Calculated properties

Task: estimate the HSE06 hybrid DFT result for a neutral Ag self-interstitial (Ag_i) in silver bismuth tungstate [C2/m, monoclinic] (periodic cell with 24 atoms).
Answer: calculated widest gap near the Fermi level 3.455 eV and calculated gap between filled and empty levels 0.000 eV

Task: estimate the DFT (PBEsol) result for the (100) surface of AgAl3 [P4/nmm] (8.6 Å film).
Answer: surface energy 1.1 J/m2

Task: estimate the HSE06 hybrid DFT result for the (001) surface of YPt2Ge [Pnma] (8.3 Å film).
Answer: calculated band gap 0.0 eV

Task: estimate the HSE06 hybrid DFT result for MgSc2Sn [P4/mmm].
Answer: density of states within about 0.4 eV of the Fermi level 0.738 states/eV per atom

Task: estimate the MACE-MPA-0 (machine-learned potential) result for a Ge-for-Al substitution (Ge_Al) (site 3 of 4) in ordered AlP0.5As0.5 [R3, rhombohedral] (substituted fraction x = 1/16).
Answer: substitution energy 0.8 eV

Task: estimate the r2SCAN meta-GGA result for the (10-10) surface of VCu2 [P6/mmm] (14.3 Å film).
Answer: surface energy 2.6 J/m2

Q: What does DD-r²SCANH give for AsAu2O8P [C2, monoclinic]?
A: The calculated band gap is 4.4 eV.

Q: What does r2SCAN meta-GGA give for KSbSr [P63/mmc, hexagonal]?
A: The volume is 35 Å³/atom.